DFT results

Calculations on sodium substituting for bismuth in alpha-bismuth telluride with DD-RSH-CAM yield a nearest-neighbour Na–Te distance, charge state -2 of 3.13 angstrom and a magnitude of the Na displacement from its lattice site for defect charge -2 of 0.02 angstrom.